## Σ11(113) Cu grain boundary with O segregated to interstitial site 1
LDA (Quantum ESPRESSO, on a learned potential's structure, mesh ang: 48) results
segregation energy per point defect: -0.671 eV
specific grain-boundary energy: -0.664 J/m2

## Se for Ge in the film (site 12, with 4 Ti and 2 Ge as neighbours) at a contact of amorphous Ti0.50(Si,Ge)0.50 on Si0.5Ge0.5, wide sample 7
a tunnelling model on r2SCAN (our DFT code, on VASP's structure) results
log10(contact resistivity in ohm-cm²): -8.83

## O2 on the bare Rh(111) surface
the mean of r2SCAN and BEEF-vdW results
barrier to O2 dissociation: 0.00 eV
E_ads(O2, dissociative): -3.86 eV
initial work function before O2 adsorbs: 5.24 eV

## Se substituting for Si in plane 3 (site 3, 4 Si neighbors) at the a-Co0.50Si0.50/Si interface, sample 2
r2SCAN (VASP, relaxed) results
segregation energy relative to the bulk: -0.79 eV
ΔSBH for electrons: -1.00 eV
dopant-induced volume change: 5.43 Å3

## Ga for Si in plane 3 (site 1, with 4 Si as neighbours) at a contact of amorphous Ti0.50Si0.50 on Si, sample 11
DFT-r2SCAN results
dopant-induced volume change: -0.156 Å3
residual ΔE after dopant removal: 0.00052 eV
size of the volume change retained after the dopant is taken out: 0.20 Å3

## Se for Si in the film (site 1, with 2 Ti and 4 Si as neighbours) at a contact of amorphous Ti0.50Si0.50 on Si, wide sample 4
a tunnelling model on HSE06 + spin-orbit coupling results
log10(contact resistivity in ohm-cm²): -9.14

## In substituting for Si in plane 2 (site 3, 4 Si neighbors) at the a-Ti0.50Si0.50/Si interface, sample 21
r2SCAN (VASP, relaxed, spin orbit: False) results
segregation energy relative to the bulk: -0.572 eV
ΔSBH for electrons: 0.289 eV
dopant-induced volume change: 6.27 Å3

## pathway for SiH(NH2) insertion into the H3Si-SH bond
OrbMol (a learned potential, on PBE0 structures) results
precursor complex binding energy: 14.31 kJ mol⁻¹
insertion activation energy ΔE‡: 28.10 kJ mol⁻¹
ΔE_rxn: -151.52 kJ mol⁻¹